Calculated properties

BiO$_{2}$ (C2/c) by r²SCAN + spin-orbit coupling -> undoped Seebeck coefficient (best conducting, 900 K) -612 μV/K, undoped Seebeck coefficient (second, 900 K) -727 μV/K, undoped Seebeck coefficient (third, 900 K) -625 μV/K
CaIn$_{2}$P$_{2}$ (P6$_{3}$/mmc) by r²SCAN -> rms displacement along one axis at 298 K (Ca) 0.099 Å, rms displacement along one axis at 298 K (In) 0.095 Å, rms displacement along one axis at 298 K (P) 0.088 Å